With r2SCAN, we obtain for Pd3Co5 (Pmmm, no. 47) a formation energy of 0.0 eV per atom.